First-principles data

Formula; Case; Theory; Remark; Result
low-cristobalite SiO2 (101) facet terminated by single silanols at 4.9/nm²; "Cl atom (bonded to Zr; accepting an H bond from O; one of 4 alike) of intact adsorbed ZrCl4, coverage 0.61 per nm²"; PBEsol ΔSCF on r2SCAN+rVV10 geometries; not checked against measurements; Cl 2p3/2 BE shift (reference: Cl attached to Zr in ZrCl4 vapor) -1.94 eV
hydroxylated wurtzite ZnO(0001), with 5.6 bridging OH per nm²; Cl atom (bonded to Zn of the surface) of reacted SiMe3Cl (split into C3H9Si (on O) and Cl (on Zn)), coverage 0.92 per nm²; PBEsol ΔSCF on r2SCAN+rVV10 geometries; "not checked against measurements; the slab has an unscreened polarization field; other products may be lower"; ΔE_B(Cl 2p3/2) vs. Si-bound Cl in SiMe3Cl(g) -3.69 eV
clean TiN(100); "Cl atom (bonded to Si, and to Ti of the surface; one of 3 alike) of intact adsorbed SiHCl3, coverage 0.86 per nm²"; r2SCAN ΔSCF on r2SCAN+rVV10 geometries; "not checked against measurements; at best metastable, as a reacted form is lower"; "Cl 2p3/2 BE shift (after adding the work function of the surface without adsorbates, reference: Cl attached to Si in SiHCl3 vapor) -3.99 eV; Cl 2p3/2 BE shift, initial-state part (adsorbate-free surface WF added, reference: Cl bonded to Si in gas-phase SiHCl3) -1.21 eV; screening term in ΔE_B(Cl 2p3/2) relative to Si-bound Cl in SiHCl3(g), with the adsorbate-free work function φ added to the Fermi-referenced E_B -2.78 eV"
bare Mo(110) slab; "Cl atom (bonded to 3 Mo of the surface; one of 4 alike) of reacted SnCl4 (split into Sn (on Mo) and 4 × Cl (on Mo)), coverage 0.89 per nm²"; PBEsol ΔSCF on r2SCAN+rVV10 geometries; "not checked against measurements; other products may be lower"; Cl 2p3/2 BE shift (after adding the work function of the surface without adsorbates, reference: Cl attached to Sn in SnCl4 vapor) -2.09 eV